Simulation summary

IrCrTe₄ (C2/m)
functional: r2SCAN+rVV10
C46: -4.4 GPa

Zn₂Pt₂CaBa (P-3m1)
functional: r2SCAN
C11: 120 GPa
C12: 72.3 GPa
C13: 48.7 GPa
C33: 60.8 GPa
C44: 27.4 GPa
C14: 0.7 GPa

InZn₈Y₃ (R3m)
functional: r2SCAN
DOS(E_F): 0.51 per eV per atom

Zn₇Cu₅Hf (Imm2)
functional: r2SCAN
average Bader volume of Hf: 15.3 Å3
average Bader volume of Cu: 12.8 Å3
average Bader volume of Zn: 13.7 Å3